Simulation summary

Formula; Symmetry; Case; Functional; Result
TiReB; Fmmm; -; DFT (PBE); density of states within about 0.2 eV of the Fermi level 0.422 states/eV per atom
Pb2HfGeN4; Cm; +3% uniaxial strain along [100]; GLLB-SC; hole mass (harmonic mean over directions) 1.011 m_e